First-principles data

r²SCAN+rVV10 run on NaBF4 in I41/amd finished: magnetic moment per atom = 0.00 Bohr magnetons per atom
HSE06+D3 run on LiAsTe2 in #166 finished: magnetic moment per atom = 0.00 Bohr magnetons per atom
DFT-r2SCAN run on SnNbTa in #63 finished: magnetic moment per atom = 0.00 Bohr magnetons per atom
r²SCAN+rVV10 run on Li2Se2 in #194 finished: magnetic moment per atom = 0.00 Bohr magnetons per atom
r²SCAN+rVV10 run on Rh3LuB2 in #191 finished: magnetic moment per atom = 0.00 Bohr magnetons per atom
DFT-PBE run on Li2PdAg in I4/mmm finished: magnetic moment per atom = 0.00 Bohr magnetons per atom
DFT-r2SCAN run on CdZr2N in #194 finished: magnetic moment per atom = 0.00 Bohr magnetons per atom
DFT-PBE run on IrCaBaH7 in #156 finished: magnetic moment per atom = 0.00 Bohr magnetons per atom